- HfTiSi4 (P-1), neutral O interstitial, 36-atom cell, from the pure elements: MACE-MPA-0 (machine-learned potential) defect formation energy -1.36 eV